Calculated properties

Within HSE, N on As's site next to S on As's site in zinc-blende GaAs (space group F-43m) (charge 0, spin 1/2, about Cs symmetry) (remark: this charge is never the stable one; probably depends on the cell's size) is found to have a net unpaired spin on all arsenic atoms combined of 0.31 electrons, a net unpaired spin on all gallium atoms combined of 0.54 electrons, a net unpaired spin on all nitrogen atoms combined of 0.09 electrons and a net unpaired spin on all sulfur atoms combined of 0.05 electrons.